First-principles data

Rh2O3(II)-type Fe2O3 (space group Pbcn)
functional: DFT-r2SCAN
highest spin moment of any atom: 4.075 Bohr magnetons
experiment: Fe2O3 (α, corundum, R-3c): ordered moment 5 μB (for Fe, approximate, neutron diffraction)

A15 Ta3Au (space group Pm-3n), Sn substituting for Au, 1 in 16
functional: DFT-r2SCAN
lattice parameter along the a axis: 5.214 Å
mean dopant–neighbour distance over the 12 closest atoms: 2.894 Å
relative change in mean atomic volume: 0.289 %

monoclinic Ga4S3Te3 (space group Cm), sheet, 2 layers
functional: r²SCAN+D3(BJ)
average nearest-neighbor distance ⟨dNN⟩: 2.434 Å
height difference Δz between the highest and lowest atoms: 16.63 Å
average layer spacing d_avg: 9.818 Å

hexagonal Ga2TeS (space group P63mc), sheet, 2 layers
functional: rSCAN
remark: doubtful
ionization potential (IP): 4.60 eV